First-principles data

With r²SCAN, we obtain for Cs3ReO5 (space group Cmcm) a mean Bader charge (Cs) of 0.87 e, a mean Bader charge (Re) of 2.96 e and a mean Bader charge (O) of -1.12 e.
Calculations on MgNi2RhC (space group P4/mmm) with r²SCAN yield a shear modulus of 76.5 GPa, a Young's modulus of 203 GPa, a Poisson ratio of 0.33, a density of 7.34 g/cm³, a hydrostatic bulk modulus of 193 GPa and a universal anisotropy index of 0.50.
Calculations on TlAg2RhF6 (space group R-3) with r²SCAN yield a mean Bader charge (Tl) of 0.91 e, a mean Bader charge (Ag) of 0.78 e, a mean Bader charge (Rh) of 1.65 e and a mean Bader charge (F) of -0.69 e.
Calculations on Pd2SnSb (space group P-6m2) with r²SCAN yield an interband ε2 (3 eV) of 8.5 and an interband ε2 (5 eV) of 6.1.
With r²SCAN, we obtain for LaAg2Al3 (space group P6/mmm) a nearest neighbours (Ag–Al) of 2.73 Å and a nearest neighbours (La–Ag) of 3.23 Å.
Calculations on TiTaNbRh (space group F-43m) with r²SCAN yield a states at Fermi level with spin-orbit coupling of 0.98 per eV per atom and a cohesive energy with spin-orbit coupling of 6.30 eV/atom.
With r²SCAN, we obtain for ZrRuZn11 (space group C2/m) a wavelength (dip in reflectance) of 440 nm and a reflectance (dip in reflectance) of 52 %.
Calculations on Ba2NpSnS6 (space group P21/c) with r²SCAN+rVV10 yield a volume of 26 Å³ per atom.
With r²SCAN+U, we obtain for Fe(BF4)F (space group C2/c) a Curie Weiss temperature of -73 K.
With r²SCAN+U, we obtain for Ag2CrF6 (space group P-1) a field gradient Vzz (Ag) of 8.59 ×10²¹ V/m², a field gradient's asymmetry (Ag) of 0.28, a field gradient Vzz (Cr) of 7.38 ×10²¹ V/m², a field gradient's asymmetry (Cr) of 0.65, a quadrupole coupling size (Cr) of 26.8 MHz and a highest NQR line (Cr) of 14.3 MHz.
With r²SCAN, we obtain for RbAmO2 (space group R-3m) a sizes of spin moments (with spin-orbit coupling, Am) of 5.27 μB and a net spin moment (with spin-orbit coupling) of 5.83 μB per formula unit.
Calculations on BaMgAgBi2 (space group I-4m2) with r²SCAN+rVV10 yield an electrons per atom (filled shells, Bi 6p) of 4.4 and a band centre from the Fermi level (filled shells, Bi 6p) of -2.24 eV.
Calculations on BaSnO3 (space group R-3) with r²SCAN yield a nearest neighbours (Sn–O) of 2.08 Å and a nearest neighbours (Ba–O) of 2.56 Å.
Calculations on CoPdAu (space group P4/nmm) with r²SCAN yield a states at Fermi level with spin-orbit coupling of 0.68 per eV per atom.
With r²SCAN+rVV10, we obtain for K4GaCl5 (space group I4/m) an energy above hull of 70 meV/atom, a cohesive energy of 3.30 eV/atom and a density of 2.26 g/cm³.
Calculations on C16H20N2O8 (space group P-1) with r²SCAN+SOC yield a valence spin splitting of 0.00 meV, a valence spin splitting coefficient α of 0.00 eV Å, a conduction spin splitting of 0.00 meV and a conduction spin splitting coefficient α of 0.00 eV Å.